Relaxed structures from a DFT study of Fe on In's site at the P core of the 30° Shockley partial in InP (F-43m)

They can include metastable forms and reference structures, such as a clean host or a free molecule. Learned potentials proposed many of the starting structures, and made any amorphous part.

The defect in the dipole's cell (FeIn287P288, charge +1, net moment 6 μB), relaxed in r2SCAN:
576
Lattice="22.3452 -20.4671 0.9988 21.172 20.4671 -0.9253 0 0 16.707" pbc="T T T"
P 13.009 9.784 -0.404
In 27.559 7.242 -0.252
P 27.542 9.802 -0.255
In 15.437 10.627 -0.277
In 29.939 10.695 -0.341
P 15.47 13.192 -0.254
P 17.895 6.381 -0.227
P 25.155 6.384 -0.193
In 20.314 7.223 -0.19
P 20.288 9.779 -0.207
In 22.702 10.626 -0.202
P 22.709 13.182 -0.164
In 17.896 14.039 -0.175
In 25.117 14.03 -0.198
In 25.219 3.828 -0.131
P 17.967 16.6 -0.084
P 25.135 16.586 -0.114
In 20.393 17.467 -0.059
In 15.852 0.424 0.035
In 22.941 0.415 0.028
P 13.514 -0.51 0.139
In 27.995 -2.987 0.241
In 13.517 -3.072 0.293
P 30.529 -7.235 0.395
P 32.974 -3.749 0.378
Fe 11.166 -6.537 0.486
In 32.949 -6.335 0.488
P 11.227 -4.216 0.495
P 8.909 -7.218 0.624
In 6.353 -3.015 0.741
In 35.416 -2.947 0.842
P 6.4 -0.452 0.875
In 4.067 0.465 0.994
P 42.956 -0.44 1.094
In 40.563 0.427 1.155
P 4.413 2.999 1.245
P 35.631 -0.404 1.264
In 6.869 3.818 1.305
P 6.926 6.377 1.422
In 35.943 3.908 1.514
P 9.991 -0.686 1.631
P 35.97 6.453 1.554
In 9.362 7.197 1.618
P 11.893 2.906 1.718
P 33.536 3.138 1.705
In 31.145 7.298 1.701
P 31.133 9.84 1.729
In 11.797 10.663 1.666
In 14.302 3.817 1.845
P 14.246 6.375 1.764
P 28.764 6.393 1.83
P 16.656 9.784 1.822
In 26.319 10.628 1.838
In 28.816 3.836 1.894
P 21.528 6.375 1.905
In 16.67 7.224 1.851
In 23.938 7.224 1.895
P 23.911 9.779 1.882
In 19.077 10.63 1.879
P 19.098 13.19 1.917
P 26.333 13.181 1.867
In 21.515 14.042 1.933
P 31.289 -0.455 2.025
P 19.184 2.972 1.955
P 26.426 2.969 1.962
In 21.597 3.82 1.971
P 21.57 16.6 2.026
In 23.982 17.465 1.999
P 24.176 -0.445 2.114
In 12.247 0.394 2.143
In 19.347 0.423 2.136
In 26.572 0.416 2.081
In 21.942 -16.619 2.246
P 16.946 -0.431 2.187
P 19.532 -17.482 2.292
P 22.007 -14.062 2.334
In 24.424 -13.213 2.341
In 21.99 -6.394 2.34
P 21.927 -3.839 2.264
In 17.094 -2.984 2.295
In 24.34 -2.997 2.273
In 33.532 0.668 2.265
In 17.206 -13.184 2.394
P 24.446 -10.654 2.372
P 17.202 -10.634 2.425
In 19.611 -9.792 2.374
In 26.867 -9.813 2.418
P 26.856 -7.252 2.387
P 19.577 -7.237 2.356
In 14.702 -6.407 2.422
P 14.699 -3.851 2.406
P 29.235 -3.841 2.362
In 31.657 -2.972 2.41
In 12.359 -9.762 2.537
P 12.26 -7.198 2.458
In 29.278 -6.403 2.463
In 9.978 -3.157 2.46
P 31.729 -10.693 2.563
P 34.166 -7.226 2.603
In 7.57 -6.449 2.689
In 36.601 -6.408 2.824
P 7.565 -3.898 2.775
In 7.839 0.405 2.805
P 36.662 -3.844 2.912
In 39.111 -3.013 3.012
P 2.974 -0.442 3.098
P 39.372 -0.461 3.231
In 0.586 0.434 3.156
In 36.996 0.394 3.326
P 8.144 2.91 3.376
P 37.108 2.971 3.563
In 10.597 3.716 3.746
P 10.588 6.302 3.728
In 34.768 7.3 3.65
In 32.362 4.002 3.808
P 32.345 6.525 3.794
In 13.004 7.207 3.835
P 13.009 9.782 3.774
In 29.926 10.656 3.832
In 27.554 7.238 3.921
P 27.526 9.791 3.92
In 15.434 10.632 3.901
P 15.46 13.198 3.925
P 15.528 2.967 3.971
P 30.028 2.976 3.971
In 17.955 3.816 4.028
In 25.215 3.822 4.043
P 17.89 6.373 3.951
P 25.153 6.377 3.981
In 20.31 7.222 3.987
P 20.292 9.78 3.968
In 22.706 10.632 3.973
P 22.73 13.192 4.008
In 17.887 14.038 4.007
In 25.143 14.048 3.971
In 30.105 0.403 4.131
P 22.816 2.967 4.067
P 17.947 16.598 4.108
P 25.197 16.61 4.058
In 20.37 17.461 4.123
P 27.73 -0.457 4.207
P 20.584 -0.441 4.21
In 15.662 0.423 4.238
In 22.978 0.416 4.196
P 23.133 -17.476 4.333
In 25.556 -16.616 4.339
In 20.715 -2.993 4.346
In 18.332 -16.619 4.391
P 25.63 -14.059 4.434
In 20.801 -13.206 4.428
P 23.204 -7.245 4.436
In 18.355 -6.395 4.438
P 25.564 -3.851 4.381
P 18.312 -3.841 4.377
In 27.982 -3.002 4.425
P 13.224 -0.44 4.371
P 18.39 -14.06 4.471
In 28.057 -13.218 4.5
P 28.092 -10.654 4.518
P 20.812 -10.648 4.462
In 15.994 -9.791 4.52
In 23.228 -9.802 4.457
P 15.943 -7.242 4.497
In 25.625 -6.408 4.464
In 13.476 -2.99 4.476
P 13.585 -10.621 4.597
In 30.519 -9.806 4.631
P 30.532 -7.231 4.571
In 11.121 -6.371 4.633
P 32.989 -3.745 4.553
In 32.953 -6.333 4.664
P 11.063 -3.781 4.685
P 8.739 -7.261 4.791
In 6.442 -3.008 4.906
In 35.452 -2.987 5.007
P 6.741 -0.448 4.998
In 4.296 0.423 5.133
In 33.568 0.663 5.2
P 42.883 -0.445 5.287
P 35.814 -0.467 5.439
In 40.498 0.432 5.364
P 4.45 2.977 5.41
In 6.891 3.806 5.46
P 6.937 6.37 5.583
In 35.96 3.917 5.662
P 35.97 6.464 5.728
In 9.367 7.199 5.786
In 11.798 10.666 5.842
P 11.845 2.883 5.927
P 33.568 3.116 5.858
P 14.233 6.357 5.946
In 31.137 7.299 5.905
P 31.129 9.838 5.914
In 14.277 3.793 6.034
In 28.807 3.837 6.041
P 28.757 6.391 6.005
In 16.66 7.215 6.027
P 16.653 9.777 5.996
In 26.312 10.618 6.016
P 19.192 2.973 6.129
P 26.418 2.966 6.138
In 21.602 3.82 6.146
P 21.528 6.374 6.08
In 23.938 7.22 6.069
P 23.905 9.774 6.059
In 19.076 10.624 6.054
P 19.104 13.184 6.088
P 26.306 13.172 6.057
In 21.521 14.041 6.102
P 31.458 -0.395 6.198
P 21.579 16.6 6.19
In 23.99 17.473 6.156
P 16.97 -0.438 6.283
P 24.155 -0.449 6.31
In 19.364 0.424 6.271
In 26.544 0.413 6.287
In 21.929 -16.614 6.427
P 21.922 -3.842 6.449
P 19.516 -17.478 6.472
P 22.001 -14.057 6.512
In 24.417 -13.202 6.519
P 24.445 -10.644 6.549
P 19.565 -7.235 6.534
In 21.982 -6.397 6.518
P 14.71 -3.858 6.535
P 29.257 -3.822 6.536
In 17.101 -2.989 6.455
In 24.335 -3.001 6.455
In 17.207 -13.181 6.57
P 17.196 -10.629 6.606
In 19.607 -9.79 6.553
In 26.869 -9.804 6.598
P 26.863 -7.242 6.564
In 14.752 -6.412 6.6
In 29.288 -6.389 6.64
In 31.68 -2.93 6.579
In 12.105 0.399 6.565
P 31.731 -10.692 6.737
In 12.373 -9.818 6.699
P 12.354 -7.273 6.684
P 34.165 -7.224 6.781
In 7.534 -6.456 6.902
In 9.931 -3.111 6.914
In 36.599 -6.406 7.012
P 7.532 -3.911 6.998
P 36.649 -3.841 7.116
In 39.091 -2.994 7.2
P 3.008 -0.431 7.188
In 7.686 0.44 7.231
In 0.613 0.434 7.274
P 39.294 -0.436 7.445
In 36.907 0.475 7.573
P 8.095 2.959 7.58
P 9.936 -0.637 7.742
P 37.094 3.026 7.752
In 34.761 7.292 7.838
In 10.564 3.741 7.943
P 10.579 6.32 7.908
P 13.01 9.787 7.95
In 32.359 3.903 7.96
P 32.356 6.454 7.964
In 13 7.213 8.012
In 29.909 10.64 8.013
P 15.558 2.974 8.144
P 29.999 3 8.14
P 17.897 6.387 8.127
In 27.545 7.22 8.102
P 20.288 9.781 8.147
P 27.514 9.774 8.098
In 15.439 10.629 8.077
P 15.473 13.193 8.1
In 30.185 0.458 8.244
P 22.811 2.964 8.248
In 17.97 3.835 8.2
In 25.213 3.818 8.223
P 25.142 6.371 8.161
In 20.316 7.226 8.163
In 22.701 10.626 8.152
P 22.707 13.182 8.191
In 17.901 14.04 8.179
In 25.113 14.032 8.156
P 25.136 16.587 8.239
P 17.969 16.601 8.27
In 20.395 17.467 8.295
P 20.537 -0.435 8.396
P 27.797 -0.44 8.362
In 15.862 0.441 8.389
In 22.94 0.411 8.382
P 23.143 -17.477 8.498
In 25.567 -16.618 8.497
In 20.701 -2.987 8.525
P 13.525 -0.482 8.494
In 18.335 -16.61 8.576
P 18.389 -14.052 8.65
P 25.634 -14.061 8.598
In 20.8 -13.202 8.608
P 20.813 -10.644 8.638
In 23.229 -9.799 8.636
P 23.206 -7.242 8.612
In 18.357 -6.39 8.627
In 25.627 -6.402 8.639
P 18.294 -3.834 8.559
P 25.575 -3.843 8.556
In 13.552 -3.036 8.647
In 27.993 -2.989 8.595
In 28.064 -13.229 8.667
P 28.093 -10.663 8.692
In 15.983 -9.79 8.703
P 15.948 -7.236 8.698
P 30.529 -7.235 8.748
P 32.974 -3.748 8.731
P 13.571 -10.622 8.799
In 30.519 -9.811 8.806
In 11.178 -6.569 8.84
In 32.949 -6.335 8.841
P 11.231 -4.055 8.848
P 8.741 -7.287 8.973
In 6.352 -3.011 9.093
In 35.416 -2.945 9.195
P 6.397 -0.448 9.227
In 4.064 0.465 9.347
P 42.956 -0.441 9.448
In 40.563 0.427 9.508
P 35.631 -0.402 9.617
P 4.411 2.999 9.598
In 6.864 3.827 9.659
P 6.925 6.384 9.775
In 35.941 3.915 9.871
P 35.964 6.462 9.918
P 9.98 -0.647 9.986
In 9.363 7.199 9.972
In 11.798 10.664 10.02
P 11.895 2.918 10.072
P 33.535 3.14 10.06
P 14.248 6.381 10.119
In 31.143 7.289 10.057
P 31.132 9.831 10.085
In 14.305 3.824 10.199
In 28.815 3.831 10.248
P 28.762 6.387 10.184
In 16.672 7.228 10.206
In 23.936 7.222 10.25
P 16.658 9.787 10.177
P 23.907 9.777 10.238
In 19.079 10.632 10.234
In 26.314 10.624 10.194
P 26.314 13.179 10.231
P 19.185 2.974 10.309
P 26.424 2.966 10.316
In 21.597 3.82 10.325
P 21.526 6.375 10.259
P 19.102 13.191 10.272
In 21.52 14.042 10.292
P 31.289 -0.454 10.38
In 26.571 0.413 10.435
P 21.572 16.6 10.38
In 23.985 17.464 10.355
P 16.949 -0.429 10.539
P 24.175 -0.447 10.469
In 12.247 0.407 10.496
In 19.349 0.425 10.49
P 19.531 -17.481 10.644
In 21.942 -16.619 10.599
P 21.926 -3.84 10.618
In 24.339 -2.998 10.627
In 33.532 0.67 10.618
P 22.006 -14.061 10.686
In 24.424 -13.213 10.693
P 24.445 -10.653 10.724
In 19.607 -9.79 10.73
P 26.855 -7.252 10.739
P 19.571 -7.236 10.716
In 21.986 -6.395 10.695
P 29.235 -3.841 10.716
In 17.102 -2.982 10.653
In 17.202 -13.182 10.75
P 17.196 -10.631 10.782
In 26.867 -9.813 10.771
In 14.748 -6.406 10.803
In 29.277 -6.403 10.816
P 14.71 -3.849 10.762
In 9.968 -3.112 10.835
In 31.657 -2.972 10.763
P 31.73 -10.691 10.917
In 12.374 -9.813 10.923
P 12.352 -7.266 10.979
P 34.167 -7.225 10.956
In 7.543 -6.441 11.074
P 7.565 -3.891 11.13
In 36.603 -6.408 11.177
In 7.831 0.422 11.157
P 36.662 -3.844 11.264
In 39.112 -3.013 11.365
P 2.975 -0.442 11.454
In 0.587 0.433 11.51
P 39.372 -0.461 11.584
In 36.997 0.394 11.679
P 8.139 2.922 11.731
P 37.108 2.971 11.916
In 34.768 7.301 12.028
In 10.596 3.718 12.101
P 10.588 6.303 12.083
P 13.009 9.783 12.128
In 32.362 4.003 12.165
P 32.345 6.525 12.152
In 13.004 7.208 12.189
In 29.927 10.655 12.186
P 15.528 2.967 12.325
P 30.028 2.976 12.327
P 17.891 6.374 12.306
P 25.153 6.377 12.335
In 20.31 7.222 12.342
In 27.554 7.238 12.274
P 20.292 9.781 12.324
P 27.527 9.791 12.274
In 15.434 10.633 12.255
In 22.707 10.633 12.33
P 15.461 13.199 12.279
In 25.149 14.048 12.342
P 22.816 2.967 12.422
In 17.954 3.816 12.382
In 25.215 3.822 12.397
P 22.734 13.193 12.37
In 17.888 14.038 12.361
P 25.199 16.61 12.415
In 22.978 0.416 12.55
In 30.104 0.404 12.485
P 17.948 16.598 12.461
In 20.371 17.461 12.477
P 27.73 -0.457 12.561
P 20.584 -0.44 12.565
In 15.662 0.422 12.59
P 23.133 -17.476 12.686
In 18.333 -16.619 12.744
In 25.556 -16.616 12.693
P 25.564 -3.851 12.735
P 18.314 -3.842 12.736
In 20.717 -2.992 12.702
P 13.223 -0.441 12.72
P 18.391 -14.06 12.823
P 25.63 -14.059 12.787
In 20.801 -13.206 12.781
P 20.812 -10.648 12.814
In 23.228 -9.803 12.81
P 23.205 -7.245 12.789
In 18.361 -6.395 12.81
In 25.625 -6.408 12.817
In 13.477 -2.991 12.829
In 27.982 -3.002 12.779
In 28.057 -13.218 12.856
P 28.092 -10.654 12.872
In 15.995 -9.791 12.882
P 15.952 -7.243 12.887
P 30.531 -7.23 12.924
P 32.988 -3.745 12.906
P 13.586 -10.62 12.999
In 30.519 -9.806 12.985
In 32.953 -6.333 13.017
P 11.064 -3.781 13.046
In 11.127 -6.372 13.07
P 8.741 -7.262 13.154
In 6.445 -3.008 13.262
In 35.452 -2.988 13.36
P 6.742 -0.448 13.351
In 4.298 0.422 13.49
P 42.884 -0.446 13.641
In 33.567 0.662 13.556
In 40.499 0.431 13.717
P 35.813 -0.467 13.791
P 4.449 2.977 13.764
In 6.891 3.804 13.819
P 6.936 6.369 13.94
In 35.963 3.91 14.019
P 35.977 6.454 14.092
In 9.367 7.198 14.141
P 33.568 3.115 14.213
In 11.797 10.665 14.196
P 11.842 2.874 14.28
P 14.232 6.353 14.3
In 31.14 7.308 14.261
P 16.652 9.775 14.35
P 31.132 9.848 14.269
In 14.273 3.787 14.388
In 28.808 3.842 14.396
P 21.53 6.375 14.434
P 28.76 6.398 14.359
In 16.659 7.212 14.381
In 23.941 7.222 14.423
P 23.911 9.777 14.415
In 19.075 10.623 14.409
In 26.319 10.622 14.373
P 19.102 13.183 14.443
P 26.334 13.175 14.424
P 19.191 2.972 14.483
P 26.419 2.97 14.492
In 21.601 3.82 14.501
In 21.518 14.04 14.459
P 21.579 16.6 14.544
In 23.99 17.474 14.511
P 16.967 -0.443 14.635
P 31.458 -0.395 14.552
In 19.361 0.422 14.625
In 26.545 0.417 14.641
P 24.156 -0.447 14.664
P 19.517 -17.479 14.824
In 21.93 -16.615 14.78
P 21.925 -3.841 14.804
In 17.096 -2.994 14.811
In 24.337 -2.999 14.809
P 22.002 -14.058 14.864
In 17.211 -13.183 14.926
In 24.418 -13.202 14.872
P 24.446 -10.644 14.901
In 19.612 -9.792 14.909
P 19.577 -7.237 14.896
P 26.865 -7.242 14.917
In 21.99 -6.396 14.875
P 14.702 -3.863 14.89
P 29.258 -3.822 14.89
In 31.68 -2.93 14.933
In 12.104 0.387 14.917
P 17.202 -10.632 14.963
In 26.87 -9.804 14.952
In 14.712 -6.418 14.975
In 29.289 -6.389 14.993
P 31.731 -10.692 15.091
In 12.361 -9.761 15.085
P 34.164 -7.225 15.134
P 12.278 -7.201 15.209
In 7.575 -6.463 15.289
In 9.944 -3.154 15.288
In 36.598 -6.406 15.365
P 7.533 -3.916 15.356
P 36.648 -3.842 15.469
P 3.008 -0.431 15.543
In 39.091 -2.995 15.553
In 0.614 0.434 15.628
In 7.697 0.421 15.585
P 39.295 -0.438 15.798
In 36.909 0.469 15.927
P 8.1 2.944 15.933
P 9.946 -0.675 16.097
P 37.098 3.018 16.106
In 34.761 7.296 16.191
In 10.566 3.736 16.296
In 32.36 3.906 16.314
P 10.578 6.316 16.262
P 32.357 6.457 16.318
In 12.999 7.21 16.365
P 15.552 2.96 16.498
P 30 3.002 16.493
In 30.185 0.46 16.598
P 22.816 2.969 16.601
In 17.964 3.828 16.553
P 20.537 -0.433 16.749
P 27.798 -0.438 16.715
P 23.143 -17.477 16.852
In 18.337 -16.613 16.929
In 25.567 -16.618 16.851
P 18.293 -3.834 16.913
P 25.577 -3.842 16.91
In 20.701 -2.986 16.878
P 18.394 -14.056 17.004
P 25.634 -14.061 16.952
In 20.804 -13.204 16.961
In 28.064 -13.231 17.023
P 28.093 -10.664 17.046
P 20.819 -10.647 16.992
In 23.233 -9.8 16.989
P 23.213 -7.242 16.967
In 18.356 -6.39 16.98
In 25.632 -6.4 16.993
In 15.985 -9.79 17.056
P 15.947 -7.236 17.051
P 13.574 -10.619 17.152
In 30.519 -9.811 17.16
